First-principles data

Rb₂NbI₆ in Fm3̄m by PET-MAD-S 1.6 (machine-learned potential) (remark: without LO-TO splitting) => top zone-centre optical mode 175 cm^-1
ordered VPtSe₂.₅Te₁.₅ in P3m1, non-spin-polarized by mBEEF (remark: doubtful: it includes the strain energy of another functional's geometry) => ΔE with respect to the FM-initialized state 501.5 meV per V atom
Nb2MoO6 in P-31m by MS-PBEl => computed Eg 0.00 eV
TiAsS₄ in P2/m by r2SCAN => density of electronic states g(E) within roughly 0.2 eV on either side of the Fermi level 0.329 states/eV per atom